DFT (r2SCAN) run on Pd4SiGe3 in No. 11, at 9 gigapascals finished: volume = 14.9 Å³/atom
PET-OMat-S (machine-learned potential) run on Cd2SeTe in No. 156 finished: shear modulus (Hill average) = 13.72 GPa, Young's modulus (Hill average) = 36.80 GPa, elastic constant C11 = 58.18 GPa, elastic constant C12 = 31.64 GPa, elastic constant C13 = 25.69 GPa, elastic constant C33 = 65.40 GPa
DFT-PBEsol run on InGaAl2N4 in No. 156 finished: lattice constant a = 3.222 Å, lattice constant c = 21.13 Å, density = 5.149 g/cm³, mean distance to the nearest neighbour = 1.929 Å
HSEsol run on ZrWN2 in P-3m1 finished: calculated band gap = 0.00 eV